Calculated properties

compound, space group, theory, universal anisotropy factor AU
SrFeRhP2, I-4m2, r2SCAN, 0.56
Ca8Zn2Al, Immm, r2SCAN, 1.4
Y2ScIn, P4/mmm, r2SCAN, 0.38
Fe5IrPt2, I4/mmm, r2SCAN, 1.9
Nb4Cr3Ru, Pmmm, r2SCAN, 1.3
AgSn2TeSe3, R-3m, r²SCAN+rVV10, 9.4
SrAgGa2Ge, Imm2, r2SCAN, 0.24
Ca2IrCu3Ge4, P-4m2, r2SCAN, 0.17
YAu8Al2, C2/m, r2SCAN, 5.5
LaY4Ag, P4/mmm, r2SCAN, 0.43
BaSrNiRh, R3m, r²SCAN+rVV10, 18
Sr2AgZn3Sn4, P-4m2, r2SCAN, 0.62
Mn4ZnGa3, Pmmm, r2SCAN, 1.2
Hf9Mo4S, P6_3/mmc, r2SCAN, 2.9
Sr2Ni3IrGe4, P-4m2, r2SCAN, 1.4
MgTi4SnC2, P-6m2, r2SCAN, 0.40